Calculations on the v(Ni) (q = 0) defect in PtPdNi4 (space group F-43m, cubic) (periodic cell with 24 atoms) with DFT (r2SCAN) (remark: doubtful) yield a mean density of states in a window of roughly ±0.4 eV centred on EF of 1.109 states/eV per atom and a total spin magnetic moment of the cell of 14.22 μB.
With vdW-DF2, we obtain for the Cd(Mg) defect in Mg2In9Bi (space group P4/mmm, tetragonal) (substitution level 1/4) (remark: doubtful: it includes the strain energy of another functional's geometry) a ΔE_sub of 0.0 eV.
Calculations on Zr4Ir4Si3Ge (space group Pm, monoclinic) with SevenNet-0 (machine-learned potential) yield a bulk modulus of 175 GPa.
With hybrid DFT (HSE06), we obtain for Mg8PdAu2(001) surface (space group Immm, orthorhombic) (12.5 Å thin film) a calculated band gap of 0.0 eV.
With AM05, we obtain for Hf4GeC2Bi (space group P-6m2) a mean density of states in a window of roughly ±0.2 eV centred on EF of 0.412 states/eV per atom.
With BEEF-vdW, we obtain for the H(i) (q = 0) defect in Ta2NbMoB4 (space group Amm2, orthorhombic) (periodic cell with 24 atoms) a mean density of states in a window of roughly ±0.4 eV centred on EF of 0.328 states/eV per atom.
With r²SCAN+rVV10, we obtain for Sn2WMo2S10 (space group P1, triclinic) a lattice parameter a of 5.675 Å, a cell length b of 6.440 Å and a lattice parameter c of 9.159 Å.
Calculations on Ca4N2BrI (space group R-3m) with r²SCAN+rVV10+SOC yield an electron band mass of 0.58 mₑ.
With r²SCAN+D3(BJ)-ATM, we obtain for Rb2PdO2 (space group Immm) a calculated band gap of 1.5 eV.
Calculations on the Pb(Sb) defect in Ti7Nb3Ga3Sb3 (space group P-62m, hexagonal) (substitution level 1/6) with HSE12 yield a mean density of states in a window of roughly ±0.4 eV centred on EF of 0.505 states/eV per atom.
Calculations on the (110) surface of Ti2RuRh (space group Fm-3m) (8.6 Å film) with vdW-DF3-opt1 (remark: doubtful: it includes the strain energy of another functional's geometry) yield a surface energy γ of 2.3 J/m².
Calculations on NbW8 (space group I4/mmm, tetragonal) with hybrid DFT (HSE06) (remark: doubtful: it includes the strain energy of another functional's geometry) yield an enthalpy of formation of 0.0 eV atom⁻¹.
Calculations on a neutral Ge interstitial in Mn2CrGeS6 (space group R3) (30-atom cell) with DFT (PBEsol) yield a mean density of states in a window of roughly ±0.4 eV centred on EF of 0.581 states/eV per atom, a spin polarization around the Fermi energy of -46.07 %, a total spin magnetic moment of the cell of 16.29 μB and a maximum atom-resolved spin moment of 2.394 μB.
With rMS-RPBEl, we obtain for the v(Zn) (q = 0) defect (site 1 of 3) in Ba2Pt3PdZn4 (space group P-4m2, tetragonal) (relative to the pure elements, supercell of 30 atoms) (remark: doubtful: it includes the strain energy of another functional's geometry) a defect formation energy of 1.4 eV.
Calculations on SrLa5Ag6 (space group Cmmm, orthorhombic) with SOGGA yield a calculated band gap of 0.0 eV.
Calculations on MnPt7Ge2 (space group I4/mmm, tetragonal) with DFT (PBEsol) yield an enthalpy of formation of -0.4 eV atom⁻¹.